Calculated properties

| Crystal | System | Functional | Remark | Core-level Zn 2p3/2 binding energy (from the vacuum level of the adsorbate-free surface, calibrated to one measured line) [eV] |
|---|---|---|---|---|
| hydroxylated wurtzite ZnO(0001) with a bridging OH density of 5.6 × 10¹⁴ cm⁻² | surface Zn atom (bonded to 3 O, and to O of the adsorbate; 1.2 Å below the adsorbate-free surface's top heavy atom) beside the adsorbed product of the step O-SnCl3* + H2O → O-SnCl2(OH)* + HCl (earlier: SnCl4 binds at O-H and loses Cl as HCl), coverage 0.92 per nm² | PBEsol ΔSCF on r2SCAN+rVV10 geometries | its lab check passed, but had no case like this; the slab has an unscreened polarization field; the slab's own field lowers the top's lines by roughly 0.2 eV against the substrate's; its calibration, in a metal, may not carry over; the product may have lower forms | 1024.28 |